According to MACE-MPA-0 (machine-learned potential), CoGeTe(001) surface (Pbca) (5.5 Å thick film) has a γ_surf of 0.4 J m⁻². At the HSEsol level, the (010) surface of CuClI (P-1) (11.7 Å film) (remark: doubtful: it includes the strain energy of another functional's geometry) shows a γ_surf of 0.4 J m⁻². According to MS-PBEl, W3Nb(110) surface (Fm-3m) (6.7 Å thick film) (remark: doubtful: it includes the strain energy of another functional's geometry) has a γ_surf of 3.4 J m⁻². At the PET-OMat-S (machine-learned potential) level, NiIrCaP2(100) surface (I-4m2) (5.9 Å thick film) shows a γ_surf of 0.9 J m⁻². At the DFT-HSE06 level, GaCu2Zr(110) surface (Fm-3m) (4.3 Å thick film) (remark: doubtful: it includes the strain energy of another functional's geometry) shows a γ_surf of 1.5 J m⁻². According to HSE12s, NiPt2Si4(10-11) surface (R-3m) (9.7 Å thick film) (remark: doubtful: it includes the strain energy of another functional's geometry) has a γ_surf of 1.2 J m⁻². According to SCAN+rVV10, the (11-20) surface of BeZn2Se2Te (P3m1) (9.9 Å film) (remark: doubtful: it includes the strain energy of another functional's geometry) has a γ_surf of 0.5 J m⁻². According to DFT-PBEsol, Au2ScMg(11-20) surface (P63/mmc) (11.3 Å thick film) has a γ_surf of 1.3 J m⁻².